Computed values

LiRbCl₂ [P4/nmm] by WC (remark: doubtful: it includes the strain energy of another functional's geometry) → formation energy -1.93 eV per atom
Al₂Ga₈AsPSb₈ [Cm] by MS-PBEl (remark: doubtful: it includes the strain energy of another functional's geometry) → formation energy -0.16 eV per atom
chalcopyrite CdGeAs₂ by DFT-LDA → formation energy -0.05 eV per atom [experiment: formation enthalpy -64.8 kJ/mol]
ZrCl₄ [P2/c] by DFT-LDA (remark: doubtful: it includes the strain energy of another functional's geometry) → formation energy -2.03 eV per atom [experiment: formation enthalpy -982 kJ/mol (298 K)]
Mg3HfTi2Pd6 [Cmmm] by optB86b-vdW (remark: doubtful: it includes the strain energy of another functional's geometry) → formation energy -0.64 eV per atom
Zn₂Cu₄SiGeS₈ [C2] by PET-OMAD-S (machine-learned potential) → formation energy -0.55 eV per atom
Bi₂Ca₃NaH [Immm] by DFT-LDA (remark: doubtful: it includes the strain energy of another functional's geometry) → formation energy -0.85 eV per atom
Co₂TaB₄ [Immm] by DFT (r2SCAN) → formation energy -0.48 eV per atom